Calculated properties

amorphous GaZnO_x (Ga/Zn = 1/2), Ga atom (bonded to 4 O; 3.65 Å from the defect) at an O vacancy holding one H (charge -1; as H on metal; the missing O was bonded to 2 Ga and 2 Zn; nearest metals Ga at 1.8 Å, Zn at 2.6 Å, Zn at 2.8 Å, Zn at 3.3 Å and Zn at 3.4 Å) by HSE06 on r²SCAN geometries (remark: such values missed their lab check; a learned potential made the glass; metals trap two of the electrons, and in HSE06 such forms are almost never as stable as charge +1; includes a lasting rearrangement of the glass) -> quadrupole interaction constant C_Q of the ⁷¹Ga nucleus 20.6 MHz
aqueous conversion of [Co(C2H3O2)2(H2O)4] (octahedral, quartet, ligand bound by 2 carboxyl O) to [Co(C2H3O2)2(H2O)3] (octahedral, quartet, ligand bound by 3 carboxyl O), balanced by liquid water; ligand, in any protonation state: acetate by ωB97M-V/SMD//B3LYP-D4 with no outer waters (remark: not checked against measurements) -> standard-state Gibbs free energy change (25 °C) -5.1 kJ mol⁻¹
reaction SiHFClI(g) + e⁻ → SiHFI(g) + Cl⁻(g) by CCSD(T)//ωB97X-D3(BJ) (remark: not checked against measurements) -> thermochemical onset at 0 K 1.22 eV
process e⁻ + AsCl2(NCO) → AsCl2 + NCO⁻ (dissociative attachment, gas phase) by B2GP-PLYP-D3(BJ)//ωB97X-D3(BJ) (remark: not checked against measurements) -> thermochemical onset at 0 K -0.24 eV